Calculated properties

DFT (PBEsol) predicts that Rb2Li2RhO4 (space group C2/m) has an average of the 8 shortest interatomic distances from the Rb site of 2.897 Å.